First-principles data

* WMo in Pmm2, +2.4% axial strain in the [010] direction: PBEsol longest W bond length in the first coordination shell 2.765 angstrom, mean strain normal to the load axis -0.688 %
* W2MoO9 in Cmmm, +2% (001) biaxial strain: PBEsol longest W bond length in the first coordination shell 1.936 angstrom, strain component in the direction normal to (001) -0.223 %
* W2S3Te in Imm2, +1.2% biaxial strain in the (010) plane: PBE+D3(BJ) longest W bond length in the first coordination shell 2.721 angstrom, strain component in the direction normal to (010) -0.430 %
* W4MoC5 in Cm, -1% axial strain in the [010] direction: r2SCAN longest W bond length in the first coordination shell 2.206 angstrom, mean strain normal to the load axis 0.199 %
* WMo2 in Fmmm: PBEsol longest W bond length in the first coordination shell 2.722 angstrom
* TaWMo2Se8 in Pmm2, +0.75% (010) biaxial strain: r2SCAN+D3(BJ) longest W bond length in the first coordination shell 2.547 angstrom, strain component in the direction normal to (010) -0.292 %
* WMo3O12 in Pm, +0.5% (001) biaxial strain: rVV10 longest W bond length in the first coordination shell 2.136 angstrom, strain component in the direction normal to (001) -0.744 %
* WTiSi2 in Pmc21, +1.5% axial strain in the [010] direction: r2SCAN longest W bond length in the first coordination shell 2.617 angstrom, mean strain normal to the load axis -0.445 %
* WMo3S8 in Pmm2: r2SCAN+D3(BJ) longest W bond length in the first coordination shell 2.403 angstrom
* Nb4W3Mo in Pm, -4.5% (001) biaxial strain: r2SCAN longest W bond length in the first coordination shell 2.995 angstrom, strain component in the direction normal to (001) 6.144 %
* WMoAsP in Pmm2, +3% axial strain in the [010] direction: PBE longest W bond length in the first coordination shell 2.602 angstrom, mean strain normal to the load axis -1.155 %
* WMoO6 in Imma: LDA longest W bond length in the first coordination shell 1.890 angstrom
* NbW2ReS8 in Pmm2, -0.8% (010) biaxial strain: r2SCAN+D3(BJ) longest W bond length in the first coordination shell 2.413 angstrom, strain component in the direction normal to (010) 0.110 %
* W2SSe3 in Pmn21: PBE+D3(BJ) longest W bond length in the first coordination shell 2.539 angstrom
* W2CoB2 in Immm: PBEsol longest W bond length in the first coordination shell 2.846 angstrom
* ZrW2TiSi4 in Pm, -0.75% (001) biaxial strain: PBE longest W bond length in the first coordination shell 2.702 angstrom, strain component in the direction normal to (001) 0.776 %